Computed values

OFR2 gives rhombohedral TiGaF₆ [R-3] a density of states within about 0.2 eV of the Fermi level of 0.632 states/eV per atom, a spin polarisation near the Fermi level of 100 % and a largest spin moment on one atom of 0.895 μB.